Simulation summary

At the r²SCAN+rVV10 on rescaled PBEsol geometries level, decohesion at a (0001) layer of phosphorus atoms substituting for cobalt in Co (space group No. 194) (4.78 P per nm² or 1 per 4 primitive cells of the plane, neutral cell, cut between atomic planes 1.98 Å apart) (remark: not checked against measurements) shows an energy per unit cross-sectional area to cleave into two relaxed surfaces of 4.24 J m⁻². At the r²SCAN+rVV10 on r²SCAN geometries level, (100) cleavage of barium titanium oxide BaTiO3 (space group No. 99) (tetragonal perovskite structure, cut between atomic planes 1.99 Å apart, with Ti and O outermost on one side and Ba and O on the other) (remark: not checked against measurements; in r2SCAN the structure is unstable, or nearly so, even before it's strained; may depend on the slab's thickness) shows a relaxed cleavage energy (sum over both faces, 1×1 cell) of 2.67 J m⁻² and a sum of the unrelaxed surface energies of the two cleavage faces (γ1 + γ2) of 2.98 J m⁻². According to PBEsol on rescaled r²SCAN geometries, (110) cleavage of zirconium carbide ZrC (space group No. 225) (cut between atomic planes 1.67 Å apart, with Zr and C outermost on both sides) (remark: not checked against measurements) has a relaxed cleavage energy (sum over both faces, 1×1 cell) of 7.12 J m⁻², a sum of the unrelaxed surface energies of the two cleavage faces (γ1 + γ2) of 7.63 J m⁻² and a maximum traction under rigid separation (estimated at the r2SCAN peak-traction opening) of 46.2 GPa. At the r²SCAN+rVV10 on r²SCAN geometries level, cleavage on the (211) plane of NaCl (space group Fm-3m) (with a stepped cut in a cell of 7.92 × 9.69 Å) (remark: not checked against measurements) shows a relaxed work of separation W_sep for the lowest-energy structure found with r2SCAN (both surfaces combined) of 1.087 J m⁻². According to HSE06 on r²SCAN geometries, cleavage on the (111) plane of C (space group Fd-3m) (cut between atomic planes 1.54 Å apart, reconstructed in a cell of 2.52 × 4.36 Å) (remark: not checked against measurements; may be of another magnetic state) has a relaxed work of separation W_sep for the lowest-energy structure found with r2SCAN (both surfaces combined) of 8.26 J m⁻². According to PBEsol on rescaled r²SCAN geometries, decohesion at a (111) layer of lanthanum atoms substituting for aluminum in Al (space group No. 225) (3.63 La per nm² or 1 per 4 primitive cells of the plane, neutral cell, cut between atomic planes 2.30 Å apart) (remark: not checked against measurements; the guests by themselves already part the crystal) has an energy per unit cross-sectional area to cleave into two relaxed surfaces of 1.206 J m⁻². At the RPBE on rescaled r²SCAN geometries level, (11-20) cleavage of tantalum nitride TaN (space group No. 187) (WC-type structure, cut between atomic planes 1.47 Å apart, with Ta and N outermost on both sides) (remark: not checked against measurements) shows a relaxed cleavage energy (sum over both faces, 1×1 cell) of 5.66 J m⁻², a sum of the unrelaxed surface energies of the two cleavage faces (γ1 + γ2) of 6.74 J m⁻² and a maximum traction under rigid separation (estimated at the r2SCAN peak-traction opening) of 59.1 GPa. According to RPBE on rescaled r²SCAN geometries, cleavage through a sheet of Ni on Cu sites in the (111) plane of Cu (space group Fm-3m) (4.52 Ni per nm² or 1 per 4 primitive cells of the plane, neutral cell, cut between atomic planes 2.06 Å apart) (remark: not checked against measurements) has an energy per unit cross-sectional area to cleave into two relaxed surfaces of 2.39 J m⁻².